Simulation summary

* three-pulse thermal ALD process for CoSi2 with Co2(CO)8 first, SiCl4 second and H2 third on Si-terminated CoSi2(111), doses: 10 Pa for 2 s then 100 Pa for 10 s then 100 Pa for 10 s, with 5 s purges: a mean-field microkinetic model on r2SCAN+rVV10//rev-vdW-DF2 (worse than guessing on published processes) (remark: this model missed its lab check; growth from the precursor alone may be false; the model has no sink for the precursor's carbon, so any that stays limits growth; unlimited, CVD-like growth from an endless supply of gas, off the film's composition, with solid C favoured) net Co growth per cycle (200 °C) 0.17 atoms/nm², net Co growth per cycle (300 °C) 46 atoms/nm², net Co growth per cycle (400 °C) 2600 atoms/nm²